Relaxed structures from a DFT study of interstitial H in amorphous InGaZnO4

They can include metastable forms and reference structures, such as a clean host or a free molecule. Learned potentials proposed many of the starting structures, and made any amorphous part.

A periodic cell (Ga24HIn24O96Zn24, charge -1), relaxed in r2SCAN:
169
Lattice="12.9211 0 0 0 12.9211 0 0 0 12.9211" pbc="T T T"
O 11.377 3.402 0.017
O 10.727 6.845 0.023
Zn 11.948 5.268 0.168
Ga 8.893 6.848 0.162
O 9.081 11.486 0.249
O 8.332 3.685 0.268
In 3.726 4.702 0.488
O 2.872 6.752 0.487
Ga 10.019 0.071 0.624
O 5.99 7.878 0.589
Ga 4.154 8.173 0.758
O 1.282 11.281 0.859
O 6.473 1.5 1.114
O 5.836 4.871 1.111
O 11.442 9.758 1.084
In 7.433 9.755 1.248
O 3.487 2.488 1.273
O 9.644 1.683 1.42
O 0.562 2.57 1.444
In 12.162 7.875 1.515
Ga 12.546 11.111 1.545
Ga 7.944 2.471 1.625
O 0.03 5.928 1.636
O 3.729 9.701 1.635
O 11.511 12.671 1.647
O 8.163 6.51 1.859
Ga 6.26 6.476 2.001
In 3.032 11.607 1.965
In 11.508 2.72 2.068
Zn 4.94 1.557 2.33
Ga 2.03 3.176 2.309
O 2.86 4.856 2.414
Zn 1.735 6.551 2.382
O 4.546 7.266 2.564
O 0.972 8.486 2.663
O 6.132 10.073 2.835
O 10.841 4.463 2.893
O 8.796 9.926 2.912
O 3.764 0.208 3.09
Zn 9.436 5.713 3.1
O 10.795 7.322 3.179
O 8.129 2.93 3.358
O 12.648 11.015 3.406
In 4.244 9.166 3.635
O 5.018 2.846 3.74
Zn 12.24 5.526 3.753
O 6.247 5.927 3.943
Ga 9.852 8.726 3.857
O 2.646 10.704 3.91
In 11.364 12.625 3.888
O 11.592 1.807 3.973
Zn 4 5.968 3.971
Ga 0.993 9.791 3.963
O 9.213 0.226 4.068
O 1.917 2.739 4.076
Ga 7.261 9.729 4.238
O 1.081 6.146 4.258
Zn 9.624 2.182 4.387
In 6.673 3.906 4.39
O 8.184 8.163 4.624
Ga 3.577 3.007 4.871
O 8.664 5.272 4.963
In 2.945 12.742 4.972
O 3.395 7.631 5.067
O 0.914 0.25 5.159
Ga 7.476 6.658 5.243
Ga 7.894 12.724 5.223
O 5.546 9.395 5.291
O 10.64 9.505 5.32
In 0.241 2.48 5.367
O 3.931 4.714 5.444
O 6.128 0.143 5.463
O 12.001 4.369 5.503
Ga 1.558 7.355 5.511
O 7.798 10.869 5.613
O 1.066 9.145 5.716
H 12.33 7.122 5.929
O 11.277 12.377 5.941
O 3.599 1.582 6.058
O 9.562 2.732 6.227
O 6.434 3.418 6.355
Zn 4.742 7.962 6.528
In 9.817 11.044 6.487
In 10.066 4.756 6.557
In 5.571 11.163 6.578
O 3.505 11.529 6.558
Ga 0.001 12.654 6.705
O 6.571 6.864 6.828
O 1.605 3.594 6.9
In 11.486 8.293 6.923
In 5.686 1.584 6.986
Zn 0.111 4.986 7.029
O 8.642 12.829 6.985
O 9.95 6.861 7.118
Zn 2.109 10.307 7.116
O 1.395 6.452 7.192
O 0.033 1.497 7.277
In 3.09 5.104 7.277
Ga 9.072 1.614 7.546
Zn 6.636 4.954 7.48
O 0.493 11.228 7.687
Zn 2.344 2.004 7.766
O 3.997 6.86 7.949
O 5.476 9.603 7.999
O 10.617 9.963 8.058
O 11.554 4.389 8.219
O 5.737 12.586 8.191
O 8.503 4.941 8.257
Zn 6.625 8.123 8.426
O 4.344 2.052 8.514
O 7.517 1.91 8.551
Zn 12.015 2.423 8.623
O 2.679 9.28 8.674
Ga 9.152 6.635 8.763
Zn 1.632 7.687 8.751
O 10.303 1.51 8.881
O 12.666 8.295 8.986
Zn 7.334 0.034 9.232
O 2.092 0.634 9.165
O 5.827 4.922 9.166
O 3.058 4.383 9.277
O 8.287 8.201 9.31
In 12.403 10.392 9.363
In 4.113 0.142 9.484
Ga 4.302 9.544 9.468
Zn 8.011 3.584 9.639
Zn 9.381 9.772 9.581
In 4.395 6.294 9.94
O 8.928 11.803 9.903
O 11.938 12.482 9.858
O 10.399 6.358 10.036
In 4.812 3.348 10.093
Ga 11.248 4.65 10.077
Ga 10.274 0.211 10.156
O 5.424 8.141 10.199
Ga 0.776 -0.001 10.284
O 12.729 3.151 10.293
O 2.239 6.671 10.423
O 4.093 11.146 10.418
In 1.416 4.592 10.503
O 9.738 3.694 10.615
O 1.052 11.108 10.593
O 10.877 9.594 10.843
In 11.764 7.621 10.952
O 6.583 12.871 11.097
O 4.381 1.553 11.2
O 6.739 3.185 11.163
O 12.573 5.574 11.17
O 4.782 4.996 11.62
Zn 7.935 11.586 11.638
Zn 6.768 8.156 11.678
O 9.988 0.979 11.843
O 0.959 0.873 11.892
O 7.649 6.215 11.852
Ga 1.956 7.571 12.012
O 3.285 8.893 11.985
In 2.372 10.737 12.041
Zn 5.232 11.626 11.999
Zn 6.236 1.537 12.119
Ga 9.736 2.874 12.236
O 2.131 3.64 12.199
Zn 0.171 2.615 12.287
O 6.575 10.324 12.305
Ga 6.752 4.681 12.362
O 0.308 8.188 12.358
In 2.817 1.462 12.538
Zn 10.154 9.859 12.63
O 8.589 8.665 12.742
O 3.639 12.312 12.912

A periodic cell (Ga24HIn24O96Zn24, charge -1), relaxed in HSE06:
169
Lattice="12.9211 0 0 0 12.9211 0 0 0 12.9211" pbc="T T T"
O 11.381 3.408 0.022
O 10.712 6.854 0.021
Zn 11.938 5.285 0.158
Ga 8.883 6.858 0.168
O 9.106 11.498 0.245
O 8.325 3.659 0.253
In 3.714 4.712 0.478
O 2.879 6.759 0.485
Ga 10.036 0.08 0.622
O 5.976 7.879 0.597
Ga 4.146 8.176 0.777
O 1.289 11.28 0.866
O 6.475 1.506 1.117
O 5.817 4.879 1.086
O 11.463 9.756 1.072
O 3.475 2.477 1.268
In 7.424 9.75 1.258
O 9.658 1.684 1.43
O 0.555 2.579 1.449
In 12.155 7.877 1.518
Ga 7.955 2.461 1.625
O 0.012 5.941 1.634
Ga 12.554 11.107 1.552
O 11.517 12.661 1.647
O 3.742 9.701 1.658
O 8.151 6.491 1.854
Ga 6.253 6.466 1.997
In 3.037 11.598 1.964
In 11.513 2.737 2.071
Zn 4.933 1.559 2.333
Ga 2.031 3.173 2.305
O 2.85 4.853 2.394
Zn 1.716 6.547 2.381
O 4.558 7.268 2.578
O 0.955 8.494 2.656
O 6.139 10.068 2.84
O 10.841 4.461 2.897
O 8.79 9.913 2.911
O 3.769 0.189 3.087
Zn 9.43 5.706 3.105
O 10.782 7.324 3.172
O 8.125 2.933 3.354
O 12.651 11.027 3.408
In 4.251 9.171 3.645
O 5.007 2.85 3.744
Zn 12.231 5.539 3.76
O 6.248 5.892 3.94
Ga 9.832 8.712 3.86
O 2.647 10.702 3.899
In 11.358 12.636 3.866
O 11.601 1.806 3.964
Zn 4.012 5.965 3.982
Ga 0.996 9.796 3.953
O 9.217 0.229 4.074
O 1.915 2.75 4.074
Ga 7.259 9.729 4.244
O 1.072 6.166 4.26
Zn 9.627 2.184 4.391
In 6.668 3.882 4.393
O 8.159 8.147 4.603
Ga 3.569 3.01 4.877
O 8.667 5.273 4.976
In 2.951 12.746 4.962
O 3.404 7.636 5.064
O 0.941 0.265 5.172
Ga 7.465 6.642 5.235
Ga 7.911 12.71 5.234
O 5.544 9.419 5.293
O 10.615 9.467 5.332
In 0.244 2.48 5.363
O 6.153 0.135 5.494
O 11.995 4.362 5.503
O 3.912 4.712 5.458
Ga 1.568 7.365 5.511
O 7.822 10.862 5.607
O 1.084 9.15 5.7
O 11.301 12.335 5.901
H 12.344 7.136 5.963
O 3.613 1.581 6.052
O 9.556 2.729 6.237
O 6.426 3.409 6.352
Zn 4.743 7.958 6.528
In 9.838 11.032 6.472
O 3.509 11.53 6.532
In 10.065 4.745 6.561
In 5.561 11.17 6.583
Ga 0.001 12.659 6.69
O 6.566 6.861 6.817
O 1.605 3.587 6.896
In 11.463 8.281 6.936
In 5.686 1.582 6.989
Zn 0.112 4.983 7.017
O 8.682 12.812 6.975
O 9.96 6.836 7.128
Zn 2.101 10.324 7.114
O 1.398 6.454 7.185
O 12.915 1.5 7.254
In 3.077 5.106 7.285
Ga 9.089 1.594 7.548
Zn 6.636 4.949 7.484
O 0.487 11.248 7.694
Zn 2.367 2.009 7.762
O 3.989 6.852 7.95
O 5.485 9.608 7.993
O 10.625 9.966 8.05
O 11.553 4.391 8.217
O 5.727 12.587 8.198
O 8.495 4.939 8.269
Zn 6.631 8.128 8.423
O 7.535 1.892 8.546
O 4.357 2.051 8.518
Zn 12.012 2.431 8.62
O 2.69 9.279 8.656
Ga 9.159 6.623 8.769
Zn 1.631 7.692 8.751
O 10.309 1.495 8.888
O 12.668 8.309 8.997
O 5.787 4.923 9.149
Zn 7.323 0.031 9.248
O 2.098 0.629 9.154
O 3.031 4.372 9.273
O 8.301 8.197 9.284
In 12.407 10.395 9.363
In 4.111 0.152 9.488
Ga 4.305 9.553 9.452
Zn 8.029 3.562 9.64
Zn 9.393 9.772 9.575
In 4.389 6.3 9.934
O 8.925 11.808 9.921
O 11.943 12.472 9.885
O 10.413 6.359 10.033
In 4.795 3.36 10.088
Ga 11.259 4.652 10.073
Ga 10.279 0.204 10.166
O 5.411 8.146 10.197
O 12.74 3.164 10.288
Ga 0.786 12.916 10.277
O 2.247 6.676 10.429
O 4.098 11.152 10.403
In 1.419 4.597 10.517
O 9.754 3.692 10.616
O 1.061 11.108 10.588
O 10.879 9.586 10.842
In 11.767 7.624 10.948
O 6.579 12.879 11.114
O 4.371 1.563 11.193
O 6.723 3.203 11.15
O 12.578 5.577 11.163
O 4.758 4.998 11.607
Zn 6.744 8.16 11.697
Zn 7.933 11.606 11.663
O 10 0.986 11.848
O 0.982 0.881 11.874
O 7.64 6.221 11.864
Ga 1.959 7.578 12.015
O 3.265 8.914 12.015
In 2.362 10.749 12.045
Zn 5.227 11.619 11.988
Zn 6.231 1.556 12.118
Ga 9.748 2.879 12.236
O 2.131 3.647 12.204
Zn 0.176 2.616 12.287
O 6.58 10.335 12.329
Ga 6.747 4.684 12.355
O 0.303 8.164 12.352
In 2.823 1.462 12.534
Zn 10.156 9.856 12.636
O 8.579 8.671 12.763
O 3.63 12.305 12.908

A periodic cell (Ga24HIn24O96Zn24, charge -1), relaxed in r2SCAN:
169
Lattice="12.9211 0 0 0 12.9211 0 0 0 12.9211" pbc="T T T"
O 10.704 6.809 0.007
O 3.648 12.325 0.062
Zn 11.918 5.207 0.151
Ga 8.874 6.855 0.183
O 8.334 3.706 0.282
O 9.047 11.473 0.272
In 3.726 4.698 0.455
O 2.847 6.757 0.469
Ga 9.971 0.077 0.634
O 5.941 7.873 0.625
Ga 4.112 8.184 0.785
O 1.255 11.296 0.901
O 11.429 9.737 1.038
O 6.456 1.517 1.136
O 5.821 4.871 1.107
O 3.458 2.429 1.27
In 7.444 9.803 1.285
O 0.532 2.577 1.382
O 9.608 1.65 1.498
In 12.131 7.855 1.505
Ga 12.498 11.106 1.526
Ga 7.935 2.48 1.632
O 12.919 5.903 1.602
O 11.492 12.678 1.625
O 3.679 9.718 1.659
O 8.138 6.514 1.873
In 11.475 2.681 2.015
Ga 6.229 6.48 1.999
In 2.955 11.605 2.045
Zn 4.897 1.518 2.342
Ga 2.008 3.165 2.259
Zn 1.718 6.535 2.311
O 2.856 4.842 2.364
O 4.494 7.274 2.592
O 0.945 8.448 2.648
O 10.81 4.444 2.828
O 6.105 10.051 2.852
O 8.776 9.945 2.963
Zn 9.433 5.721 3.099
O 3.78 0.138 3.173
O 10.765 7.339 3.179
O 8.108 2.933 3.372
O 12.556 10.953 3.389
O 4.97 2.838 3.734
Zn 12.264 5.419 3.656
In 4.186 9.175 3.656
O 11.563 1.819 3.939
O 6.213 5.907 3.916
Zn 3.939 5.955 3.942
Ga 9.816 8.72 3.893
In 11.41 12.639 3.9
O 1.888 2.795 4.04
Ga 0.849 9.711 4.005
O 2.525 10.618 4
O 9.242 0.181 4.092
O 1.091 6.014 4.186
Ga 7.22 9.74 4.271
Zn 9.602 2.143 4.36
In 6.625 3.888 4.366
O 8.142 8.174 4.662
Ga 3.53 3.025 4.864
O 0.869 0.327 5.024
O 8.668 5.316 4.958
In 2.889 12.711 5.031
O 3.308 7.669 5.093
Ga 7.407 6.65 5.202
Ga 7.902 12.736 5.235
In 0.232 2.457 5.32
O 5.478 9.436 5.311
O 6.146 0.183 5.446
O 3.901 4.741 5.437
Ga 1.529 7.218 5.438
O 10.582 9.481 5.378
O 12.031 4.359 5.458
O 0.462 8.716 5.583
O 7.761 10.881 5.648
O 11.359 12.313 5.948
O 3.567 1.612 6.056
O 9.606 2.68 6.211
H 1.06 11.039 6.182
O 6.444 3.441 6.344
In 10.112 4.702 6.458
In 9.815 11.08 6.503
Zn 4.677 8.032 6.56
In 5.612 11.202 6.616
O 3.585 11.714 6.707
Ga 0.109 12.57 6.657
O 6.488 6.878 6.781
In 5.683 1.604 6.949
O 1.625 3.614 6.934
In 11.701 8.495 6.922
O 10.483 6.814 7.024
O 8.666 12.841 6.986
Zn 0.087 4.901 7.066
O 0.147 1.472 7.22
O 1.266 6.462 7.159
In 3.051 5.126 7.276
Zn 6.656 4.992 7.437
Zn 2.073 10.784 7.535
Ga 9.172 1.597 7.581
Zn 2.347 1.976 7.755
O 3.891 6.91 7.961
O 5.517 9.618 8.011
O 8.586 5.073 8.078
O 10.721 10.097 8.081
O 11.536 4.263 8.184
O 5.831 12.645 8.203
O 0.447 11.807 8.332
Zn 6.667 8.116 8.395
O 4.426 2.109 8.507
Ga 9.387 6.702 8.542
O 7.644 1.975 8.582
Zn 12.122 2.341 8.601
O 2.731 9.375 8.649
Zn 1.705 7.75 8.691
O 10.466 1.322 8.846
O 12.725 8.377 8.93
O 8.447 8.236 8.964
O 2.22 0.719 9.246
O 5.939 4.965 9.173
Zn 7.385 0.118 9.275
O 3.118 4.442 9.29
In 4.218 0.199 9.508
Ga 4.356 9.596 9.488
Zn 9.376 9.822 9.511
Zn 7.991 3.73 9.563
In 12.331 10.401 9.595
In 4.417 6.312 9.924
O 8.901 11.782 9.922
Ga 11.272 4.602 10.027
O 10.446 6.328 9.952
In 4.863 3.384 10.088
Ga 0.803 12.796 10.141
Ga 10.268 0.175 10.245
O 5.477 8.152 10.181
O 12.761 3.148 10.263
O 2.237 6.71 10.39
O 4.155 11.187 10.434
O 9.722 3.691 10.531
In 1.447 4.597 10.51
O 11.864 12.335 10.485
O 1.153 11.009 10.63
O 10.79 9.473 10.845
In 11.755 7.558 10.958
O 6.584 12.897 11.119
O 4.43 1.602 11.221
O 6.774 3.22 11.163
O 12.573 5.537 11.161
O 4.809 5.04 11.604
Zn 7.907 11.577 11.645
O 1.002 0.834 11.782
Zn 6.708 8.171 11.751
O 9.787 1.009 11.865
O 7.635 6.246 11.864
Ga 1.957 7.6 11.982
O 3.309 8.902 11.999
Zn 6.259 1.575 12.138
In 2.414 10.763 12.124
Zn 5.234 11.67 12.054
Zn 0.123 2.502 12.215
Ga 9.664 2.9 12.165
O 2.181 3.651 12.186
O 0.293 8.174 12.333
O 6.548 10.33 12.345
Ga 6.75 4.704 12.362
In 2.809 1.458 12.486
Zn 10.114 9.856 12.62
O 8.552 8.668 12.779
O 11.337 3.343 12.869

A periodic cell (Ga24HIn24O96Zn24, charge -1), relaxed in HSE06:
169
Lattice="12.9211 0 0 0 12.9211 0 0 0 12.9211" pbc="T T T"
O 10.693 6.822 0.006
Zn 11.909 5.226 0.146
O 3.637 12.308 0.053
Ga 8.865 6.863 0.192
O 8.323 3.681 0.267
O 9.067 11.483 0.268
In 3.717 4.713 0.444
O 2.849 6.766 0.474
Ga 9.985 0.084 0.633
O 5.926 7.867 0.631
Ga 4.106 8.186 0.805
O 1.258 11.295 0.914
O 11.45 9.737 1.031
O 6.454 1.521 1.139
O 5.803 4.877 1.084
O 3.442 2.403 1.268
In 7.445 9.81 1.296
O 0.523 2.58 1.385
O 9.616 1.654 1.498
In 12.119 7.86 1.521
Ga 12.503 11.104 1.541
Ga 7.938 2.474 1.632
O 12.9 5.918 1.608
O 11.492 12.669 1.63
O 3.684 9.708 1.693
O 8.128 6.492 1.869
In 11.478 2.692 2.018
Ga 6.224 6.469 1.997
In 2.96 11.587 2.046
Zn 4.886 1.512 2.346
Ga 2.009 3.156 2.25
O 2.846 4.833 2.341
Zn 1.703 6.533 2.307
O 4.506 7.268 2.612
O 0.918 8.455 2.661
O 10.815 4.441 2.832
O 6.113 10.048 2.851
O 8.773 9.948 2.969
Zn 9.434 5.721 3.108
O 3.774 0.114 3.173
O 10.745 7.352 3.171
O 8.098 2.943 3.368
O 12.552 10.967 3.399
O 4.947 2.833 3.741
Zn 12.272 5.414 3.661
In 4.188 9.172 3.67
O 11.565 1.814 3.93
O 6.225 5.872 3.915
Ga 9.797 8.717 3.9
In 11.387 12.645 3.886
O 1.874 2.811 4.036
Zn 3.938 5.95 3.954
Ga 0.842 9.72 4.016
O 2.521 10.61 3.998
O 9.237 0.192 4.097
O 1.097 6.026 4.187
Ga 7.214 9.743 4.275
Zn 9.6 2.155 4.365
In 6.603 3.862 4.366
O 8.116 8.164 4.636
Ga 3.507 3.027 4.87
O 0.89 0.344 5.038
O 8.692 5.331 4.976
In 2.886 12.701 5.024
O 3.306 7.676 5.095
Ga 7.408 6.636 5.195
Ga 7.912 12.726 5.246
In 0.228 2.447 5.314
O 5.476 9.452 5.309
O 3.886 4.736 5.449
Ga 1.529 7.226 5.44
O 10.561 9.456 5.393
O 6.162 0.178 5.466
O 12.029 4.344 5.459
O 0.452 8.714 5.588
O 7.772 10.877 5.647
O 11.371 12.288 5.92
O 3.567 1.608 6.05
H 1.07 11.049 6.149
O 9.607 2.685 6.221
O 6.443 3.426 6.339
In 10.118 4.702 6.469
In 9.831 11.074 6.494
Zn 4.678 8.027 6.56
In 5.612 11.205 6.618
Ga 0.106 12.575 6.647
O 3.598 11.71 6.681
O 6.493 6.872 6.772
In 5.663 1.601 6.939
O 1.633 3.608 6.928
In 11.698 8.493 6.927
O 10.499 6.809 7.04
O 8.697 12.83 6.977
Zn 0.096 4.89 7.053
O 0.125 1.476 7.21
O 1.27 6.459 7.152
In 3.042 5.125 7.283
Zn 6.666 4.983 7.441
Zn 2.084 10.794 7.527
Ga 9.182 1.586 7.579
Zn 2.353 1.971 7.746
O 3.885 6.9 7.96
O 5.532 9.617 8.002
O 8.592 5.073 8.091
O 10.724 10.101 8.075
O 11.541 4.274 8.186
O 5.824 12.65 8.203
O 0.451 11.795 8.314
Zn 6.679 8.114 8.389
O 4.436 2.107 8.509
Ga 9.399 6.698 8.549
O 7.667 1.965 8.587
Zn 12.114 2.354 8.598
O 2.745 9.374 8.632
Zn 1.706 7.754 8.691
O 10.465 1.327 8.854
O 12.727 8.393 8.919
O 8.458 8.231 8.96
O 2.23 0.694 9.222
O 5.9 4.971 9.154
Zn 7.374 0.121 9.286
O 3.095 4.439 9.291
In 4.223 0.208 9.511
Ga 4.365 9.601 9.467
Zn 9.392 9.82 9.509
Zn 8.019 3.705 9.57
In 12.337 10.403 9.584
In 4.41 6.316 9.915
O 8.903 11.79 9.936
Ga 11.287 4.608 10.029
O 10.466 6.335 9.953
In 4.851 3.396 10.078
Ga 0.815 12.789 10.127
Ga 10.276 0.172 10.244
O 5.462 8.156 10.179
O 12.775 3.164 10.26
O 2.246 6.717 10.4
O 4.166 11.19 10.41
O 9.742 3.697 10.545
In 1.453 4.605 10.528
O 11.877 12.338 10.453
O 1.153 11.008 10.625
O 10.804 9.475 10.844
In 11.757 7.562 10.966
O 6.579 12.905 11.133
O 4.42 1.612 11.211
O 6.756 3.238 11.15
O 12.581 5.543 11.161
O 4.789 5.044 11.592
Zn 7.906 11.598 11.664
O 1.023 0.843 11.759
Zn 6.688 8.175 11.767
O 9.817 1.012 11.867
O 7.627 6.253 11.875
Ga 1.962 7.609 11.987
O 3.288 8.926 12.036
Zn 5.227 11.651 12.037
Zn 6.25 1.593 12.137
In 2.39 10.773 12.128
Zn 0.132 2.505 12.214
Ga 9.68 2.901 12.173
O 2.183 3.657 12.194
O 0.292 8.158 12.326
Ga 6.741 4.711 12.353
O 6.559 10.337 12.365
In 2.815 1.452 12.482
Zn 10.12 9.849 12.627
O 8.548 8.674 12.807
O 11.343 3.351 12.878
